Sr₃Ag₈TiNb₃O₁₃ in P4/n by r2SCAN+rVV10 → cell volume per atom 14.3 A^3/atom